Calculated properties

Formula & Space group & System & Theory & E$_{vac}$ − E$_F$ [eV] \\
\hline
(100) GeSiCSn surface & No. 25 & film thickness 9.0 Å & DFT (PBEsol) & 4.66 \\